Computed values

Compound  Symmetry  System  Theory  Remark  Result  measured
Ga<sub>5</sub>As<sub>2</sub>Sb<sub>3</sub>  #44  (100) surface plane, 6.3 Å thin film  WC  -  E<sub>vac</sub> − E<sub>CBM</sub> 4.54 eV  -
FeCo4  C2/m  -  PET-OMat-S (machine-learned potential)  -  bulk elastic modulus 173 GPa  -
InAlSbAs  #156  (11-20) surface plane, 6.6 Å thin film  vdW-DF-C09  -  valence band maximum below the vacuum level 5.06 eV  -
WMo  #40  -  MS2  doubtful: it includes the strain energy of another functional's geometry  formation energy from the elements 0.12 eV per atom  -
HfTi<sub>2</sub>NbO<sub>8</sub>  #21  -  SevenNet-0 (machine-learned potential)  -  bulk elastic modulus 163 GPa  -
HfSeTe  P3m1  -  r²SCAN+D3(BJ)  -  average DOS within approximately ±0.4 eV of the Fermi level 0.139 states/eV per atom  -
HfTiVN3  P3m1  neutral Ti-on-Hf antisite, 24-atom cell  PBEsol  -  average DOS within approximately ±0.4 eV of the Fermi level 0.471 states/eV per atom  -
TaMoS2Se2  Cm  sheet, 1 layer  PBE+D3(BJ)  doubtful  work function Φ 5.65 eV  -
GeSiO<sub>4</sub>  #4  point defect V<sub>Si</sub><sup>×</sup>, 24-atom simulation cell, with respect to the elemental phases  LDA  doubtful: it includes the strain energy of another functional's geometry  formation enthalpy 15.75 eV  -
paratellurite (TeO<sub>2</sub>)  -  point defect O<sub>i</sub><sup>×</sup>, supercell of 24 atoms  B3LYP  -  calculated maximum bandgap in the neighbourhood of the Fermi energy 3.544 eV; calculated HOMO-LUMO energy gap ΔE<sub>HL</sub> 3.544 eV  undoped TeO2 (α, P41212): optical gap 3.75 eV
Ni<sub>3</sub>Al<sub>4</sub>  #2  point defect V<sub>Ni</sub><sup>×</sup> (8-fold site), 35-atom supercell, Al-rich conditions  PET-OMAD-S (machine-learned potential)  -  formation enthalpy 0.59 eV  -
Ti2SiGe3  C2  (100) surface, 6.4 Å film  PBE  -  average DOS within approximately ±0.2 eV of the Fermi level 0.691 states/eV per atom  -
Pt<sub>3</sub>S<sub>2</sub>Se<sub>4</sub>  #164  point defect Se<sub>Pt</sub><sup>×</sup> (next to 3 S and 3 Se), supercell of 36 atoms  r2SCAN  doubtful: the average over energy may be far from the value at the Fermi level itself, and can even change the other way  average DOS within approximately ±0.4 eV of the Fermi level 0.191 states/eV per atom  -
B19 TiPt  -  point defect V<sub>Pt</sub><sup>×</sup>, 32-atom supercell, Ti-rich conditions  PBE  -  formation enthalpy 1.31 eV  -
CuGaS<sub>2</sub>  #156  (11-20) surface plane, 5.7 Å thin film  PBE  -  valence band maximum below the vacuum level 5.23 eV  -
GeSi<sub>7</sub>  #6  point defect P<sub>Si</sub> (site 4 of 7), 14.3% P-doped  rSCAN  -  calculated HOMO-LUMO energy gap ΔE<sub>HL</sub> 0.000 eV  -
Al<sub>2</sub>CS  #166  (11-20) surface plane, 4.8 Å thin film  PBEsol  -  work function Φ 4.07 eV  -
bcc Fe  #229  (110) surface plane, 8.0 Å thin film  PBEsol  -  net magnetization 2.44 μB/atom  -
WGe2SiO8  Cmm2  neutral O vacancy (site 3 of 4), 24-atom cell, from the pure elements  PBEsol  -  formation enthalpy 4.66 eV  -
Sc2Ge2Te5  P-3m1  neutral Sc-on-Ge antisite, 36-atom cell  rev-vdW-DF2  -  calculated maximum bandgap in the neighbourhood of the Fermi energy 0.696 eV; calculated HOMO-LUMO energy gap ΔE<sub>HL</sub> 0.000 eV  -
RbTlO  #129  (100) surface plane, 5.1 Å thin film  HSE06@PBE  -  calculated minimum direct band gap 2.403 eV  -
NbSSe  #160  two-dimensional (2D) nanosheet, 2 layers thick  PBE+D3(BJ)  doubtful  work function Φ 5.83 eV  -
Zr<sub>3</sub>TiO<sub>8</sub>  #121  point defect Li<sub>i</sub><sup>×</sup>, supercell of 24 atoms  mBJ  -  total magnetic moment per cell 1 μ_B; maximum spin magnetic moment on a single atom 0.860 μ_B  -
InSbSe<sub>3</sub>  -  point defect Se<sub>Sb</sub><sup>×</sup> in a sheet, 20-atom simulation cell, with respect to the elemental phases  r2SCAN  doubtful: it includes the strain energy of another functional's geometry  formation enthalpy 1.61 eV  -
Cs<sub>2</sub>Pb<sub>2</sub>Br<sub>5</sub>Cl  #139  -  PBEsol  -  mean atomic volume 39.5 Å³ per atom  -
ZrTiN2  P4/mmm  (110) surface, 4.4 Å film  PET-OMat-S (machine-learned potential)  -  specific surface energy 1.13 J/m^2  -
HfZrCN  R3m  (11-20) surface, 6.5 Å film  MACE-MPA-0 (machine-learned potential)  -  specific surface energy 2.79 J/m^2  -
BiSbS3  Cm  -  PBE+D3(BJ)  -  mean interlayer d-spacing 8.801 Å  -
CoCuInSb  #31  -  optB86b-vdW  doubtful: it includes the strain energy of another functional's geometry  formation energy from the elements 0.01 eV per atom  -
orthorhombic LaGaO3  Pnma  (100) surface, 11.0 Å film  PBEsol  -  calculated energy band gap 2.70 eV  bulk LaGaO3 (orthorhombic perovskite, Pnma): band gap 4.4 eV
Ti<sub>2</sub>Sb  #139  -  PET-OMat-S (machine-learned potential)  -  formation energy from the elements -0.47 eV per atom  -
α-cristobalite SiO<sub>2</sub>  #92  -  PBEsol+D3(BJ)  -  calculated maximum bandgap in the neighbourhood of the Fermi energy 5.586 eV; calculated HOMO-LUMO energy gap ΔE<sub>HL</sub> 5.586 eV  SiO2 (quartz, P3121): band gap 9.0 eV (approximate)